Computed values

| Crystal | Space group | Theory | Result |
|---|---|---|---|
| CsKS | P4/nmm | AM05 | average volume per atom 36 Å3/atom |
| LiAlTe₂O₈ | C2/m | r²SCAN+D3(BJ) | calculated minimum direct energy gap 2.040 eV |